{"formula": "FeTeO3F", "sg": "P21/c", "case": "(001) surface, 6.2 Å film", "xc": "r2SCAN meta-GGA", "remark": "not the ground state", "net magnetic moment μ [μB per atom]": 0.83}
{"formula": "monoclinic Co2Cu3Ni2", "sg": "C2/m", "xc": "BEEF-vdW", "net magnetic moment μ [μB per atom]": 0.63}
{"formula": "tetragonal AlMnSi", "sg": "P4/nmm", "xc": "MS-B86bl", "net magnetic moment μ [μB per atom]": 0.58}
{"formula": "V3S4", "sg": "C2/m", "case": "(110) surface, 9.2 Å film", "xc": "r2SCAN meta-GGA", "remark": "not the ground state; doubtful", "net magnetic moment μ [μB per atom]": 0.52}
{"formula": "tetragonal Co3Pt5", "sg": "P4/mmm", "case": "(110) surface, 3.8 Å film", "xc": "BEEF-vdW", "net magnetic moment μ [μB per atom]": 1.06}
{"formula": "rhombohedral FeK2O6Ru", "sg": "R3m", "xc": "HSE06 hybrid DFT", "net magnetic moment μ [μB per atom]": 0.20}
{"formula": "rhombohedral F2NiPd", "sg": "R-3m", "case": "(11-20) surface, 7.1 Å film", "xc": "GGA-PBEsol", "net magnetic moment μ [μB per atom]": 0.37}
{"formula": "Sc2V2O7", "sg": "C2/m", "xc": "HSE06 hybrid DFT", "net magnetic moment μ [μB per atom]": 0.18}
{"formula": "CoV", "case": "(110) slab, about 10 Å thick, with Fe for the outermost Co", "xc": "r2SCAN meta-GGA", "remark": "doubtful", "net magnetic moment μ [μB per atom]": 0.50}
{"formula": "TmH3", "sg": "P63/mmc", "case": "(10-11) surface, 8.3 Å film", "xc": "GGA-PBEsol", "net magnetic moment μ [μB per atom]": 0.40}
{"formula": "rhombohedral CoF6Os", "sg": "R-3", "case": "(11-20) surface, 10.4 Å film", "xc": "r²SCAN+rVV10", "net magnetic moment μ [μB per atom]": 0.75}
{"formula": "hexagonal Cd2Gd", "sg": "P6/mmm", "case": "(11-20) surface, 4.9 Å film", "xc": "HSE06 hybrid DFT", "net magnetic moment μ [μB per atom]": 2.89}
{"formula": "inverse Heusler CoFe2Si", "case": "(110) surface, 5.9 Å film", "xc": "HISS", "net magnetic moment μ [μB per atom]": 1.86}
{"formula": "tetragonal FePdPt4", "sg": "P4/mmm", "case": "(101) surface, 10.6 Å film", "xc": "GGA-PBEsol", "net magnetic moment μ [μB per atom]": 0.62}
{"formula": "rhombohedral AcCuF6", "sg": "R-3m", "xc": "HSE12", "net magnetic moment μ [μB per atom]": 0.25}
{"formula": "orthorhombic CrSi2", "sg": "Fddd", "case": "(010) surface, 9.5 Å film", "xc": "SCAN+rVV10", "remark": "doubtful", "net magnetic moment μ [μB per atom]": 0.27}